DFT results

r2SCAN meta-GGA run on MnCuTlS3 in P21/m, #11 finished: density of states at the Fermi energy = 0.32 per eV per atom
HSE06 hybrid DFT run on CrPtSbO6 in P42nm, #102 finished: calculated band-gap energy = 2.90 eV
r²SCAN+rVV10 run on C7H5ClN2O in P21/c, #14 finished: electron effective mass = 6.50 m_e
r2SCAN meta-GGA run on CrHo2S4 in Pca21, #29 finished: average QTAIM atomic volume of Ho = 15.1 Å³, average QTAIM atomic volume of Cr = 12.0 Å³, average QTAIM atomic volume of S = 26.2 Å³
r2SCAN meta-GGA run on Ti2Mo in Pnma finished: mean imaginary part of the interband dielectric function from 800 to 2500 nm = 52
r2SCAN meta-GGA run on RbAg(NO3)2 in P21/c finished: stiffness coefficient c11 = 37.6 GPa, stiffness coefficient c12 = 24.5 GPa, stiffness coefficient c13 = 19.6 GPa, stiffness coefficient c22 = 46.7 GPa, stiffness coefficient c23 = 18.3 GPa, stiffness coefficient c33 = 32.8 GPa
r²SCAN+rVV10 run on Sc6Sb5Te in C2/m finished: 3d orbital population per Sc atom (occupied states) = 1.8, band center ε_3d − EF of occupied Sc states = -2.62 eV, 5s orbital population per Sb atom (occupied states) = 1.6, band center ε_5s − EF of occupied Sb states = -9.73 eV, 5p orbital population per Sb atom (occupied states) = 4.0, band center ε_5p − EF of occupied Sb states = -2.86 eV
r2SCAN meta-GGA run on La5Ir2AuIn2 in P4/mbm finished: PDOS(EF) of lanthanum 5d orbitals per eV per atom of La = 0.66, PDOS(EF) of lanthanum 4f orbitals per eV per atom of La = 0.085, PDOS(EF) of iridium 5d orbitals per eV per atom of Ir = 0.19, PDOS(EF) of gold 5d orbitals per eV per atom of Au = 0.049, PDOS(EF) of indium 5s orbitals per eV per atom of In = 0.043, PDOS(EF) of indium 5p orbitals per eV per atom of In = 0.43
r²SCAN+rVV10 run on CaTl2Br4 in Pbam, #55 finished: mean atomic volume = 34.0 Å³ per atom
r2SCAN meta-GGA run on Ca2TeO5 in C2/c, #15 finished: ΔE(VB1–VB2) = 0.06 eV
r2SCAN meta-GGA run on Ra4CmIr3O12 in C2/m finished: 2p orbital population per O atom (occupied states) = 5.0, band center ε_2p − EF of occupied O states = -3.91 eV
r2SCAN meta-GGA run on La4As2O3S6 in Iba2, #45 finished: stiffness coefficient c11 = 77.0 GPa, stiffness coefficient c12 = 42.3 GPa, stiffness coefficient c13 = 27.1 GPa, stiffness coefficient c22 = 59.1 GPa, stiffness coefficient c23 = 22.5 GPa, stiffness coefficient c33 = 104 GPa
r2SCAN meta-GGA run on CuAl2S4 in Fd-3m finished: density of states at the Fermi energy = 0.53 per eV per atom
r2SCAN meta-GGA run on BiAlGa in P-1, #2 finished: worst-axis ρ0λ = 19.7 ×10⁻¹⁶ Ω m²
r2SCAN meta-GGA run on SnGaPt6 in P4/mmm, #123 finished: closest Pt–Ga contact distance = 2.76 Å, distance between nearest platinum atoms = 2.76 Å, closest Pt–Sn contact distance = 2.81 Å
r2SCAN meta-GGA run on DyNi9In2 in P4/mbm finished: mean atomic volume = 13.3 Å³ per atom
r2SCAN meta-GGA run on Ir5Ni in Cmmm, #65 finished: ΔEf = 0.04 eV per atom
r2SCAN meta-GGA run on Rh2Mg5 in Ibam, #72 finished: principal component of the electric field gradient at the rhodium site = 1.55 ×10²¹ V/m², EFG asymmetry (Rh) = 0.00
r²SCAN+rVV10 shifted to the HSE06 gap run on C22H25NO5S in P1, #1 finished: refractive index at 589 nm for light polarized at 17° to b = 1.66, RI at 589 nm (vibration direction 36° from a) = 1.74, refractive index at 589 nm at 25° to the c axis = 1.83
r2SCAN meta-GGA run on Rh6GeB3 in P21/m finished: worst-axis ρ0λ = 29.0 ×10⁻¹⁶ Ω m²
r²SCAN+U+rVV10 run on K3MoCl6 in P21/c finished: incompressibility = 22 GPa
r²SCAN+rVV10 run on BiSnP in C2/m, #12, 119Sn Mössbauer spectrum finished: Sn isomer shift δ (vs. CaSnO3 or SnO2) = 2.70 mm/s, nuclear quadrupole splitting of Sn = 0.56 mm/s, principal component of the electric field gradient at the tin site = -6.61 ×10²¹ V/m², EFG asymmetry (Sn) = 0.38
r2SCAN meta-GGA run on Ta3Bi7O18 in C2/m, #12 finished: B/G ratio = 1.60, P-wave velocity VP = 4.08 km s⁻¹, S-wave velocity VS = 2.38 km s⁻¹, Debye-averaged speed of sound = 2.64 km s⁻¹, Debye temperature = 322 K, theoretical minimum κL = 0.82 W m-1 K-1
r2SCAN meta-GGA run on Ga4PdSc in Cmcm, #63 finished: unscreened Drude plasma energy = 4.35 eV, smallest principal Drude plasma energy ħω_p = 3.31 eV, lowest plasmon energy = 14.58 eV, quasi-static Q_LSPR (−ε1/ε2) at 633 nm = 0.07, opaque-surface solar absorptance α_sol = 36 %, luminous transmittance T_lum for a 10 nm thin film = 14 %
r2SCAN meta-GGA run on InTaTiC in P-3m1, #164 finished: DOS at the Fermi level (SOC included) = 0.33 per eV per atom
r2SCAN meta-GGA run on Rh2Ni in Immm, #71 finished: worst-axis ρ0λ = 8.50 ×10⁻¹⁶ Ω m², degree of spin polarization of the current = -23 %
r2SCAN meta-GGA run on Rh8YLa3 in R3m, #160 finished: lightness (L*) = 82, CIELAB a* = 6, b* (CIELAB color) = 6, CIELAB chroma C* = 8
r2SCAN meta-GGA run on SnInNi3Se2 in R-3m, #166 finished: band center ε_5s − EF of occupied Sn states = -7.48 eV, 5p orbital population per Sn atom (occupied states) = 2.5, band center ε_5p − EF of occupied Sn states = -3.92 eV, 4p orbital population per Se atom (occupied states) = 4.4, band center ε_4p − EF of occupied Se states = -4.56 eV
r²SCAN+rVV10 run on C10H10Br2N6O2Zn in P21/m, #11 finished: effective electron mass in the b direction = 2.1 m_e, me*[001] = 2.2 m_e
HSE06 hybrid DFT run on Ba2Se3S in P1, #1 finished: calculated minimum direct energy gap = 1.96 eV, calculated SOC-corrected band gap = 1.67 eV
r2SCAN meta-GGA run on HfCu2TeSe2 in C2/m, #12 finished: stiffness coefficient c11 = 93.5 GPa, stiffness coefficient c12 = 30.4 GPa, stiffness coefficient c13 = 25.7 GPa, stiffness coefficient c22 = 106 GPa, stiffness coefficient c23 = 29.2 GPa, stiffness coefficient c33 = 60.4 GPa
r²SCAN+rVV10 run on C6H13NO4 in P2/c, #13 finished: 2p orbital population per C atom (occupied states) = 2.7, normalized first moment of the occupied C 2p projected density of states about the VBM = -4.76 eV, 1s orbital population per H atom (occupied states) = 0.6, normalized first moment of the occupied H 1s projected density of states about the VBM = -5.14 eV, 2p orbital population per O atom (occupied states) = 4.7, normalized first moment of the occupied O 2p projected density of states about the VBM = -3.43 eV